First-principles data

[r2SCAN on r2SCAN+rVV10 geometries] free-standing ZrO2 slab (parent phase: tetragonal P42/nmc, orientation: (110), cation layers: 6), indexed with a = 3.6 Å, b = 3.6 Å, c = 5.2 Å, no adsorbates (remark: not checked against measurements; it may have no barrier to the lower form; only metastable): E_surf (mean of both faces) = 1.87 J/m^2, E_rel (reference: bulk monoclinic P21/c) = 595.5 meV per cation, unsigned vacuum potential jump ΔV_vac between opposite faces = 0.01 eV
[PBEsol on r2SCAN+rVV10 geometries] free-standing Hf0.5Zr0.5O2 slab (parent phase: tetragonal P42/nmc, orientation: (001), cation layers: 6), Miller indices referred to a 3.6 × 3.6 × 5.2 Å cell, alternating Hf and Zr planes, 2 O adsorbed as peroxide per 26 Å² cell on each surface (remark: not checked against measurements): E_surf (mean of both faces, relative to the crystal and free O2 at 0 K) = 1.68 J/m^2, ΔE vs. bulk m-phase (P21/c) and free O2 at 0 K = 553.3 meV per cation, energy of the parent bulk crystal relative to the bulk monoclinic (P21/c) phase = 106.7 meV per cation, E_ads per O bound as peroxide (vs. bare film + O2, negative if favorable) = 0.224 eV, unsigned vacuum potential jump ΔV_vac between opposite faces = 0.00 eV
[r2SCAN on r2SCAN+rVV10 geometries] polar o-phase (Pca21) HfO2 (100) film with 6 layers of metal ions and vacuum on both sides, bulk P along [001], NH-substituted surfaces (2 O replaced per 25 Å² on each) (remark: not checked against measurements): E_surf (mean of both faces, relative to the crystal and free NH3 and H2O at 0 K) = 3.11 J/m^2, E_rel w.r.t. bulk monoclinic P21/c, NH3(g) and H2O(g) at 0 K = 879.1 meV per cation, energy of the parent bulk crystal relative to the bulk monoclinic (P21/c) phase = 61.7 meV per cation, surface functionalization energy per O replaced by NH (from the bare film, reactant NH3, byproduct H2O, negative if downhill) = 1.111 eV